Calculated properties

formula & case & functional & remark & ΔE$_{coads}$, both molecules before reaction, negative means bound [eV] & reaction energy from separated reactants to separated products [eV] & reaction energy ΔE, separated reactants → separated products, at the most favorable site found [eV] \\
\hline
alpha-cristobalite SiO$_{2}$ (101) surface, single silanol coverage 4.9 /nm² & reaction O-Ru(C5H5)* + H2O + H2O → O-Ru(OH)* + CpH + H2O (co-reactant's ligand exchange; following O-H* + RuCp2 → O-Ru(C5H5)* + CpH; the grafted Ru is bonded to one O and one OH of the surface), 1.63 nm² surface cell & r²SCAN+rVV10 & not checked against measurements & -1.75 & 2.61 & 2.20 \\